ωB97M-V//r²SCAN+rVV10 run on a-SiO₂ with an OH site density of 4.1 sites/nm², reaction O-H* + Ru(tmm)(CO)3 → O-Ru(CO)3(tmm·H)* (Ru(tmm)(CO)3 = tricarbonyl(trimethylenemethane)ruthenium) at a full inhibitor layer of butyltrihydroxysilane (bound by Si(nBu)(OH)3 + H* → SiC4H11O2* + H2O; 2.8 per nm²), 1.45 nm² periodic slab model (remark: not checked against measurements; one patch of a glass that a learned potential made; the slab has a lower form) finished: reaction energy with the products still adsorbed, referenced to the separated reactants = -0.47 eV
optB88-vdW//r²SCAN+rVV10 run on Ru(0001) (clean surface), reaction Ru(EtCp)(dmpd) → C14H19Ru* + H* (by C-H scission; Ru(EtCp)(dmpd) = (2,4-dimethylpentadienyl)(ethylcyclopentadienyl)ruthenium), 1.01 nm² periodic slab model (remark: not checked against measurements) finished: ΔE, separated reactants → adsorbed products, annealed surface = -1.89 eV
r²SCAN+rVV10 run on Cu(100) (clean surface), reaction MoOCl4 → MoOCl3* + Cl*, 1.01 nm² periodic slab model (remark: not checked against measurements) finished: reaction energy with the products still adsorbed, referenced to the separated reactants = -3.82 eV
RPBE//rev-vdW-DF2 run on dissociation of adsorbed CH₃OH into adsorbed CH₂OH and H on Ir(211) (remark: not checked against measurements) finished: Δ_rE for separately adsorbed species = -0.65 eV
rev-vdW-DF2 run on the reaction CH3NH2* → CH2NH2* + H* on Al-terminated Al3Ta(110) (remark: not checked against measurements) finished: Δ_rE for separately adsorbed species = 0.42 eV
rev-vdW-DF2 run on the reaction CH3C(CH2)C(CH2)CH2* → CH2C(CH2)C(CH2)CH2* + H* on Al-terminated RuAl(100) (remark: not checked against measurements) finished: Δ_rE for separately adsorbed species = -0.16 eV
optB88-vdW//rev-vdW-DF2 run on the reaction AlH3* + RhCl3* → AlH3Cl* + RhCl2* on Rh(111) (remark: this method puts whole depositions too far uphill) finished: Δ_rE for separately adsorbed species = -0.85 eV
r²SCAN+rVV10//rev-vdW-DF2 run on CH₃CH₂C(O)CCHC* + O* → CH₃CHC(O)CCHC* + OH* step on the (110) surface of Mo (remark: not checked against measurements) finished: Δ_rE for separately adsorbed species = 0.94 eV